Formula  Symmetry  Case  Theory  Remark  Result  measured
RaSr2S3(11-20) surface  P-3m1  t_film = 8.7 Å  r²SCAN  -  surface energy 0.76 J/m2  -
In2GaP3  Cm  neutral P vacancy (site 1 of 6), 36-atom cell, from the pure elements  GGA-PBEsol  doubtful  formation energy 2.71 eV  -
Sr3Mn2FeO9  P3m1  Na substituting for Sr (site 2 of 3), 1 in 9  LDA  -  density of states within about 0.4 eV of the Fermi level 0.393 states/eV per atom; spin polarisation near the Fermi level 20.57 %; net spin moment of the cell 11.06 μB; largest spin moment on one atom 2.585 μB  -
RuGeSi(001) surface  P4/nmm  t_film = 10.7 Å  r2SCAN+SOC  doubtful  work function 4.75 eV  -
Sc4PtZn2Ga  R-3m  neutral Zn_{Pt} center, 32-atom supercell  HSEsol  -  density of states within about 0.4 eV of the Fermi level 0.400 states/eV per atom  -
CaLaSe2(001) surface  I41/amd  t_film = 14.8 Å  HISS  -  work function 2.11 eV  -
Co3AgCu2(11-20) surface  P3m1  t_film = 6.4 Å  GGA-PBEsol  -  density of states within about 0.2 eV of the Fermi level 0.887 states/eV per atom; spin polarisation near the Fermi level -62.96 %; largest spin moment on one atom 1.892 μB  -
TiTaCN  R3m  O_{C} center, on 1 of 7 sublattice sites  GGA-PBEsol  -  substitution energy -2.55 eV  -
CoNi3Cu2(110) surface  P4mm  t_film = 5.2 Å  r2SCAN+rVV10  -  net magnetic moment 0.70 μB/atom  -
GaAs  P42/mnm  (100) surface, 17.3 Å film  CHGNet 0.3.0 (machine-learned potential)  -  surface energy 0.13 J/m2  GaAs (zinc-blende, F-43m): surface energy 0.86 J/m² ((110) face)
Ti8CN4  R-3m  neutral Va_{N} center (site 1 of 2), 26 atoms per supercell, pure elements as reference  MACE-MPA-0 (machine-learned potential)  -  formation energy 3.50 eV  -
C40 NbGe2(0001) surface  -  t_film = 11.3 Å  r²SCAN  -  work function 4.32 eV  -
MgZrCo2  Fm-3m  -  GGA-PBEsol  -  bulk modulus 145 GPa  -
ScHfPd6  P4/mmm  -  vdW-DF-C09  doubtful  density of states within about 0.4 eV of the Fermi level 0.324 states/eV per atom  -
Zr2PtSi2  P4/mbm  Ir substituting for Pt, 1 in 6  BEEF-vdW  -  substitution energy -0.11 eV  -
Au3Cu2  R-3m  Pt_{Au} center (next to 9 Au and 3 Cu), on 1 of 21 sublattice sites  GGA-PBEsol  -  density of states within about 0.4 eV of the Fermi level 0.311 states/eV per atom  -
Au3Cu  Pm-3m  (311) surface, 3.6 Å film  GGA-PBEsol  -  mean distance to the nearest neighbour 2.643 Å; distance between the film's outermost nuclei 4.264 Å; shortest distance between two atoms 2.629 Å  -
CuAuO2(10-10) surface  P63/mmc  t_film = 5.2 Å  GGA-PBEsol  -  surface energy 0.31 J/m2  -
Ca2Au2PSb  P3m1  neutral Va_{Ca} center (site 1 of 2), 24-atom supercell  HSE  doubtful  density of states within about 0.4 eV of the Fermi level 0.204 states/eV per atom  -
CuTiGe  I4/mmm  -  r2SCAN+SOC  doubtful: it includes the strain energy of another functional's geometry  formation energy -0.49 eV/atom  -
RbSbF3Br  P-1  Ge substituting for Sb, 1 in 6  TASK  -  net spin moment of the cell 1 μB; largest spin moment on one atom 0.398 μB  -
Ge4SSe3  Pm  I_{S} center (site 1 of 2), on 1 of 4 sublattice sites  r²SCAN  doubtful: it includes the strain energy of another functional's geometry  substitution energy 1.37 eV  -
LaH2Cl  R-3m  sheet, 1 layer  HSE06+D3  -  height between the outermost atoms 7.067 Å; lattice constant a 3.985 Å  -
RuNi2Cu2Al5  -  (110) slab, thickness t ≈ 8 Å (ordered-cell indices)  BEEF-vdW  -  calculated band gap 0.00 eV  -
InSnCrF6  P3  two-dimensional crystal, number of layers: 2  rev-vdW-DF2  -  cleavage energy 0.62 J/m2  -
MgLa9Sn2  P4/mmm  neutral Mg_{Sn} center, 24-atom supercell  GGA-PBEsol  -  density of states within about 0.4 eV of the Fermi level 1.248 states/eV per atom  -
Cd3Zn4S7  Cm  neutral Va_{S} center (site 4 of 7), 28 atoms per supercell, pure elements as reference  LDA  doubtful: it includes the strain energy of another functional's geometry  formation energy 2.93 eV  -
HfTaNbN3  P3m1  neutral Ta vacancy (site 2 of 2), 48-atom cell, from the pure elements  GGA-PBEsol  -  formation energy 2.18 eV  -
Mg4La2AuAg  Amm2  -  r²SCAN  -  lattice constant a 8.182 Å; lattice constant b 4.630 Å; lattice constant c 10.55 Å  -
Cs2NaUCl6  Fm-3m  -  r²SCAN  doubtful: the run may have ended in a false, metastable or unconverged electronic or spin state  largest spin moment on one atom 2.674 μB  -
Cd4Zn2Se5Te  P3m1  -  CAM-B3LYP  -  calculated widest gap near the Fermi level 3.190 eV; calculated gap between filled and empty levels 3.190 eV  -
Ta5CN4  P-6m2  -  TPSS  -  density of states within about 0.4 eV of the Fermi level 0.318 states/eV per atom  -